ordered TiSe0.5S0.5 [Imm2], (100)-plane biaxial strain: -0.75%; DFT-PBE; average volume per atom 15.9 Å^3/atom